Formula & Space group & Theory & Remark & Directionally averaged hole effective mass (harmonic mean) [mₑ] \\
\hline
Ba3 Br2 Cl4 & Amm2 & TASK & doubtful & 1.602 \\
Cd2Pb2S3Te & R3m & r2SCAN & - & 0.385 \\
ordered CsSn$_{0.5}$Ge$_{0.5}$FBr$_{2}$ & Pm & r2SCAN & doubtful & 1.424 \\
Cl6 Hg1 Pd1 Tl2 & C2/m & r2SCAN+rVV10 & doubtful & 2.092 \\